DFT results

formula	space group	case	method	work function Φ [eV]	experimental value
(0001)-oriented hexagonal Ta surface	P6$_{3}$/mmc	5.0 Å film	hybrid DFT (HSE06)	3.2	Ta (Im-3m): work function 4 eV
(110)-oriented tetragonal Hf$_{2}$MoIn surface	P4/mmm	4.8 Å film	DFT (r2SCAN)	4.5	-
(010)-oriented monoclinic La$_{3}$Ni$_{4}$Si$_{2}$ surface	C2/m	4.0 Å film	r2SCAN+rVV10	2.9	-
(101)-oriented tetragonal WRu$_{3}$Si$_{2}$ surface	P4/mmm	11.0 Å film	MS1	4.3	-